DFT results

* zinc blende Si0.5Ge0.5 (space group F-43m, No. 216), complex of a missing Ge atom and a missing Si atom, an ordered alloy, charge -1, spin 1/2, about C1 symmetry, nucleus: Ge with 3 Si at 2.39 to 2.41 Å, with the most spin: HSE (remark: the ground state is unsure; sensitive to the k-mesh; rough, as it's sensitive to the k-mesh; the isotropic part lacks core polarization) principal ⁷³Ge hyperfine value (smallest in size) -119 MHz, principal ⁷³Ge hyperfine value (middle in size) -119 MHz, principal ⁷³Ge hyperfine value (largest in size) -171 MHz